Computed values

* Si-doped Σ5 (310)[001] symmetric tilt grain boundary of bcc Mo, most stable site, one solute atom per 0.78 nm²: DFT-r2SCAN distance between the silicon solute and its closest molybdenum neighbor 2.52 Å, Si solute charge from Bader analysis -0.56 e, Voronoi polyhedral volume of the Si solute atom 15.7 Å³